β-Si3N4(0001) with surface group densities of 6.0 nm⁻² for OH and 6.0 nm⁻² for NH, etch step (*N)2SiF2 + H2O(g) → (*N)SiF2(OH) + *NH (H2O breaking the Si-N back bond; once the site has reacted with 1 HF; the site also has a dative bond to *NH2), 1.50 nm² supercell / r²SCAN+rVV10 (remark: one edge is a state of the slab's back; the surface is metastable, as it has a lower form) / highest occupied level of the slab relative to the vacuum level before reaction: -6.40 eV / lowest unoccupied level of the slab relative to the vacuum level before reaction: -1.81 eV
initially bare Ge(100), with buckled dimers (p(2×2)), after adsorbing 1.6 F per nm², 1.28 nm² cell / r²SCAN+rVV10 (remark: this method missed its lab check on level shifts) / highest occupied energy level of the slab with respect to vacuum: -5.55 eV / E_CBM − E_vac of the slab: -5.05 eV
Si(111), with one H on each top Si atom, reaction Si-H* + GaMe3 → Si-GaMe2* + CH4 (ligand exchange on a hydrogen-ended surface), 1.15 nm² cell / r²SCAN+rVV10 (remark: its k-points omit Γ, so the gap may be too wide) / highest occupied level of the slab relative to the vacuum level before the reaction: -5.05 eV / slab LUMO energy relative to vacuum before the reaction step: -3.62 eV / E_HOMO − E_vac of the slab after the reaction step with any gaseous product removed: -4.81 eV
α-cristobalite SiO2(101) with 4.9 single silanols per nm², etch step (*O)3SiF + HF(g) + iPrOH(g) → (*O)2SiF2 + *OH + CH3(CH(CH3)(OH))(g) (HF breaking the Si-O back bond, with iPrOH as the proton's relay), 1.63 nm² cell / r²SCAN+rVV10 / E_HOMO − E_vac of the slab (after the step, any gaseous product desorbed): -8.44 eV / E_LUMO − E_vac of the slab (after the step, any gaseous product desorbed): -1.72 eV / dipole moment change Δμz per cell (z pointing out of the surface, after minus before the step, any volatile product removed): -0.17 e Å
clean Si(001)-2×1, strained by −1.5% in its plane, neutral C atom on Si's site, 2.29 nm² surface cell / r²SCAN+rVV10 (remark: its k-points omit Γ, so the gap may be too wide) / highest occupied level of the slab (with C in the third atomic layer (between the dimer rows), relative to vacuum): -5.31 eV / lowest unoccupied level of the slab (with C in the third atomic layer (between the dimer rows), relative to vacuum): -4.71 eV / highest occupied level of the slab (with C in the third atomic layer (under a dimer row), relative to vacuum): -5.31 eV / lowest unoccupied level of the slab (with C in the third atomic layer (under a dimer row), relative to vacuum): -4.67 eV
otherwise Cl-terminated Si(001)-(2×1), reaction Br* + H* → HBr(g) (recombinative desorption) at the two atoms of one dimer (Ge-Br and Ge-H), 2.36 nm² surface cell / r²SCAN+rVV10 (remark: its k-points omit Γ, so the gap may be too wide) / highest occupied level of the slab relative to the vacuum level before the reaction: -6.35 eV / slab LUMO energy relative to vacuum before the reaction step: -4.50 eV / E_HOMO − E_vac of the slab after the reaction step with any gaseous product removed: -6.20 eV
clean Si(001)-2×1, with its top layer of Sb, reaction Ga (adatom) + Sb (top layer) → Ga (top layer) + Sb (adatom) (incorporation of an adatom), 2.36 nm² surface cell / r²SCAN+rVV10 (remark: its k-points omit Γ, so the gap may be too wide) / highest occupied level of the slab (with Ga as an adatom, relative to vacuum): -4.86 eV / lowest unoccupied level of the slab (with Ga as an adatom, relative to vacuum): -4.18 eV / highest occupied level of the slab (with Ga in the top layer, and the Sb atom that it displaced as an adatom nearby, relative to vacuum): -5.36 eV / lowest unoccupied level of the slab (with Ga in the top layer, and the Sb atom that it displaced as an adatom nearby, relative to vacuum): -4.38 eV
initially bare diamond(100), with symmetric dimers (2×1), after adsorbing 23.7 F per nm², 1.01 nm² cell / r²SCAN+rVV10 (remark: a rebuilt layer, which a real surface needn't reach; r2SCAN+rVV10's magnetism here may be an artefact; this method missed its lab check on level shifts) / highest occupied energy level of the slab with respect to vacuum: -8.62 eV / E_CBM − E_vac of the slab: -4.81 eV